First-principles data

- Na2CuSnCl6 (space group R3): PBEsol elastic stiffness c33 49.91 GPa, elastic stiffness c44 13.08 GPa, polycrystalline Poisson's ratio ν (Hill average) 0.348, speed of sound (longitudinal, polycrystalline) 4.034 km s⁻¹, isotropic aggregate VS 1.947 km s⁻¹, θD from elastic constants 227.7 K
- LiO6Pb2Sc (space group R3, no. 146): PBEsol elastic stiffness c33 151.6 GPa, elastic stiffness c44 51.72 GPa, polycrystalline Poisson's ratio ν (Hill average) 0.285, speed of sound (longitudinal, polycrystalline) 4.819 km s⁻¹, isotropic aggregate VS 2.642 km s⁻¹, θD from elastic constants 377.2 K
- Al2BiSb (space group P-4m2, no. 115): LDA elastic stiffness c33 76.04 GPa, elastic stiffness c44 35.36 GPa, polycrystalline Poisson's ratio ν (Hill average) 0.271, speed of sound (longitudinal, polycrystalline) 4.069 km s⁻¹, isotropic aggregate VS 2.280 km s⁻¹, θD from elastic constants 242.8 K
- Cu6Pb (space group R-3m): r2SCAN elastic stiffness c33 97.89 GPa, elastic stiffness c44 27.73 GPa, polycrystalline Poisson's ratio ν (Hill average) 0.409, speed of sound (longitudinal, polycrystalline) 3.557 km s⁻¹, isotropic aggregate VS 1.397 km s⁻¹, θD from elastic constants 196.3 K
- Sr3Al2O6 (space group R-3c): PBEsol elastic stiffness c33 98.31 GPa, elastic stiffness c44 10.46 GPa, polycrystalline Poisson's ratio ν (Hill average) 0.368, speed of sound (longitudinal, polycrystalline) 4.962 km s⁻¹, isotropic aggregate VS 2.265 km s⁻¹, θD from elastic constants 308.1 K
- Ir5Sn2 (space group P4/mmm, no. 123): PBEsol elastic stiffness c33 234.2 GPa, elastic stiffness c44 93.23 GPa, polycrystalline Poisson's ratio ν (Hill average) 0.353, speed of sound (longitudinal, polycrystalline) 4.265 km s⁻¹, isotropic aggregate VS 2.034 km s⁻¹, θD from elastic constants 265.8 K
- Hf8NiRu3 (space group P4/mmm, no. 123): PBEsol elastic stiffness c33 217.2 GPa, elastic stiffness c44 72.54 GPa, polycrystalline Poisson's ratio ν (Hill average) 0.300, speed of sound (longitudinal, polycrystalline) 4.280 km s⁻¹, isotropic aggregate VS 2.289 km s⁻¹, θD from elastic constants 291.4 K
- Zr3PtNiCuAl3 (space group P-6): PBEsol elastic stiffness c33 183.5 GPa, elastic stiffness c44 98.72 GPa, polycrystalline Poisson's ratio ν (Hill average) 0.309, speed of sound (longitudinal, polycrystalline) 5.585 km s⁻¹, isotropic aggregate VS 2.939 km s⁻¹, θD from elastic constants 385.1 K
- Fe2P-type GePt2 (space group P-62m, no. 189): r2SCAN elastic stiffness c33 212.7 GPa, elastic stiffness c44 73.68 GPa, polycrystalline Poisson's ratio ν (Hill average) 0.414, speed of sound (longitudinal, polycrystalline) 3.787 km s⁻¹, isotropic aggregate VS 1.447 km s⁻¹, θD from elastic constants 196.1 K
- Ba2GaNbO6 (space group P4/mmm): PBEsol elastic stiffness c33 222.9 GPa, elastic stiffness c44 104.6 GPa, polycrystalline Poisson's ratio ν (Hill average) 0.243, speed of sound (longitudinal, polycrystalline) 6.568 km s⁻¹, isotropic aggregate VS 3.829 km s⁻¹, θD from elastic constants 536.6 K
- Hf2TaZrS8 (space group P3m1): r2SCAN+rVV10 elastic stiffness c33 39.71 GPa, elastic stiffness c44 11.44 GPa, polycrystalline Poisson's ratio ν (Hill average) 0.219
- In2Ni3 (space group P-3m1, no. 164): r2SCAN elastic stiffness c33 196.2 GPa, elastic stiffness c44 46.58 GPa, polycrystalline Poisson's ratio ν (Hill average) 0.414, speed of sound (longitudinal, polycrystalline) 4.276 km s⁻¹, isotropic aggregate VS 1.638 km s⁻¹, θD from elastic constants 221.9 K
- N2Sc3Sn2Ti (space group P3m1, no. 156): PBEsol elastic stiffness c33 248.4 GPa, elastic stiffness c44 82.46 GPa, polycrystalline Poisson's ratio ν (Hill average) 0.227, speed of sound (longitudinal, polycrystalline) 6.376 km s⁻¹, isotropic aggregate VS 3.791 km s⁻¹, θD from elastic constants 497.6 K
- InMg2Rh3 (space group P4/mmm, no. 123), with the lattice vectors of Rh3Zn2In: r2SCAN elastic stiffness c33 293.1 GPa, elastic stiffness c44 104.7 GPa, polycrystalline Poisson's ratio ν (Hill average) 0.295, speed of sound (longitudinal, polycrystalline) 5.856 km s⁻¹, isotropic aggregate VS 3.158 km s⁻¹, θD from elastic constants 432.1 K
- CuNi4Ru5 (space group P4/mmm, no. 123): PBEsol elastic stiffness c33 344.3 GPa, elastic stiffness c44 182.1 GPa, polycrystalline Poisson's ratio ν (Hill average) 0.311, speed of sound (longitudinal, polycrystalline) 6.270 km s⁻¹, isotropic aggregate VS 3.285 km s⁻¹, θD from elastic constants 477.2 K
- CuIr5 (space group P4/mmm, no. 123): optPBE-vdW elastic stiffness c33 378.3 GPa, elastic stiffness c44 172.3 GPa, polycrystalline Poisson's ratio ν (Hill average) 0.263, speed of sound (longitudinal, polycrystalline) 4.980 km s⁻¹, isotropic aggregate VS 2.823 km s⁻¹, θD from elastic constants 384.4 K
- Cu2TiN2 (space group P-3m1): GAM elastic stiffness c33 172.2 GPa, elastic stiffness c44 28.80 GPa, polycrystalline Poisson's ratio ν (Hill average) 0.326, speed of sound (longitudinal, polycrystalline) 5.798 km s⁻¹, isotropic aggregate VS 2.949 km s⁻¹, θD from elastic constants 444.4 K
- ZrNb2N (space group P4/nmm): r2SCAN elastic stiffness c33 332.8 GPa, elastic stiffness c44 53.21 GPa, polycrystalline Poisson's ratio ν (Hill average) 0.346, speed of sound (longitudinal, polycrystalline) 6.070 km s⁻¹, isotropic aggregate VS 2.946 km s⁻¹, θD from elastic constants 396.3 K
- KO2Sc (space group P6_3/mmc, no. 194), at p = 10 GPa: PBEsol elastic stiffness c33 268.4 GPa, elastic stiffness c44 66.25 GPa, polycrystalline Poisson's ratio ν (Hill average) 0.270, speed of sound (longitudinal, polycrystalline) 8.178 km s⁻¹, isotropic aggregate VS 4.593 km s⁻¹, θD from elastic constants 656.4 K
- Rb3ClBr2 (space group P-3m1), on the lattice of Cs3ClBr2: r2SCAN elastic stiffness c33 12.24 GPa, elastic stiffness c44 5.15 GPa, polycrystalline Poisson's ratio ν (Hill average) 0.156, speed of sound (longitudinal, polycrystalline) 2.148 km s⁻¹, isotropic aggregate VS 1.371 km s⁻¹, θD from elastic constants 124.5 K
- Al3BaMg (space group I-4m2, no. 119): PBEsol elastic stiffness c33 86.99 GPa, elastic stiffness c44 46.28 GPa, polycrystalline Poisson's ratio ν (Hill average) 0.212, speed of sound (longitudinal, polycrystalline) 5.355 km s⁻¹, isotropic aggregate VS 3.235 km s⁻¹, θD from elastic constants 367.0 K
- C2GaPbSc4 (space group P-6m2, no. 187): HSE06 elastic stiffness c33 210.8 GPa, elastic stiffness c44 56.65 GPa, polycrystalline Poisson's ratio ν (Hill average) 0.214, speed of sound (longitudinal, polycrystalline) 5.793 km s⁻¹, isotropic aggregate VS 3.492 km s⁻¹, θD from elastic constants 438.8 K
- Y5N (space group R-3m): PBEsol elastic stiffness c33 115.0 GPa, elastic stiffness c44 15.44 GPa, polycrystalline Poisson's ratio ν (Hill average) 0.286, speed of sound (longitudinal, polycrystalline) 4.328 km s⁻¹, isotropic aggregate VS 2.368 km s⁻¹, θD from elastic constants 266.8 K
- Sc4GaC2Bi (space group P-6m2): PBEsol elastic stiffness c33 172.3 GPa, elastic stiffness c44 49.13 GPa, polycrystalline Poisson's ratio ν (Hill average) 0.240, speed of sound (longitudinal, polycrystalline) 5.547 km s⁻¹, isotropic aggregate VS 3.243 km s⁻¹, θD from elastic constants 412.0 K
- CrRu5Si4 (space group P4/mmm, no. 123): r2SCAN (remark: not the ground state) elastic stiffness c33 456.9 GPa, elastic stiffness c44 93.34 GPa, maximum local spin moment 2.709 μB, polycrystalline Poisson's ratio ν (Hill average) 0.305, speed of sound (longitudinal, polycrystalline) 6.895 km s⁻¹, isotropic aggregate VS 3.655 km s⁻¹
- La2Ni4P3 (space group I-4m2): r2SCAN elastic stiffness c33 230.1 GPa, elastic stiffness c44 63.77 GPa, polycrystalline Poisson's ratio ν (Hill average) 0.288, speed of sound (longitudinal, polycrystalline) 5.693 km s⁻¹, isotropic aggregate VS 3.104 km s⁻¹, θD from elastic constants 406.3 K
- CoSiV (space group R-3m, no. 166): r2SCAN elastic stiffness c33 311.3 GPa, elastic stiffness c44 113.6 GPa, polycrystalline Poisson's ratio ν (Hill average) 0.292, speed of sound (longitudinal, polycrystalline) 7.448 km s⁻¹, isotropic aggregate VS 4.036 km s⁻¹, θD from elastic constants 565.9 K
- 1T-HfSe2 (space group P-3m1): optB88-vdW elastic stiffness c33 37.81 GPa, elastic stiffness c44 9.80 GPa, polycrystalline Poisson's ratio ν (Hill average) 0.232
- LaYCu2O4 (space group P-3m1): HSE06 elastic stiffness c33 243.2 GPa, elastic stiffness c44 13.48 GPa, polycrystalline Poisson's ratio ν (Hill average) 0.374, speed of sound (longitudinal, polycrystalline) 5.528 km s⁻¹, isotropic aggregate VS 2.481 km s⁻¹, θD from elastic constants 325.8 K
- diyttrium triselenide (space group P-3m1, no. 164): sX-LDA elastic stiffness c33 75.89 GPa, elastic stiffness c44 40.77 GPa, polycrystalline Poisson's ratio ν (Hill average) 0.396, speed of sound (longitudinal, polycrystalline) 4.010 km s⁻¹, isotropic aggregate VS 1.666 km s⁻¹, θD from elastic constants 190.6 K
- Al2Ir3Mo (space group P4/mmm, no. 123): r2SCAN elastic stiffness c33 426.2 GPa, elastic stiffness c44 185.4 GPa, polycrystalline Poisson's ratio ν (Hill average) 0.255, speed of sound (longitudinal, polycrystalline) 5.864 km s⁻¹, isotropic aggregate VS 3.361 km s⁻¹, θD from elastic constants 462.5 K
- BiCl6In (space group R-3, no. 148): HSE06 elastic stiffness c33 44.34 GPa, elastic stiffness c44 21.05 GPa, polycrystalline Poisson's ratio ν (Hill average) 0.213, speed of sound (longitudinal, polycrystalline) 3.106 km s⁻¹, isotropic aggregate VS 1.877 km s⁻¹, θD from elastic constants 204.2 K